Formula; Case; Theory; Remark; Segregation energy relative to a substitutional site in bulk Mo (negative = favorable segregation) [eV]
Mo (bcc) sigma-5 (310)[001] symmetric tilt boundary containing Rh; solute swapped for a Mo atom 2.1 Å from the plane of the boundary, one per 0.78 nm² of boundary area; DFT (r2SCAN); this method missed its lab check; -0.62